Calculated properties

compound; space group; system; theory; lowest q = 0 optical phonon frequency ν_opt (minus sign if imaginary) [cm-1]
Cs2CuScBr6; P4/mmm, No. 123; -; PET-OMAD-S (machine-learned potential); -26.23
rocksalt HfC; Fm-3m, No. 225; (001) biaxial strain, ε = +1%; SevenNet-0 (machine-learned potential); 316.7
Y2Pt2SiTe; R3m, No. 160; -; PET-OMat-S (machine-learned potential); 48.51
wurtzite GaAs; -; ε_[0001] = +1.5%, uniaxial; bond-order (force field); 93.55
Na2HCl; R-3m, No. 166; (10-10) biaxial strain, ε = -0.5%; PBEsol+D3(BJ); 152.7
NiAs-type NiSe; -; 2.5 GPa; PET-OMat-S (machine-learned potential); 107.8
CoBrCl; -; sheet, +1.5% biaxial strain in its plane; r²SCAN; 79.66
chalcopyrite CuGaSe2; -; 3 GPa; PET-OMat-S (machine-learned potential); 53.48